DFT results

## Mo(PF3)6* dissociation into Mo(PF3)5* and PF3* on O-precovered Mo(110) (6.8 O/nm²), slab area 1.75 × 10⁻¹⁴ cm² per cell
harmonic transition-state theory on RPBE//rev-vdW-DF2 results
remark: a bond is so stretched that an adsorbate may be little more than its pieces
log10 of the backward rate constant in site⁻¹ s⁻¹ at 300 °C and unit coverages: 13.1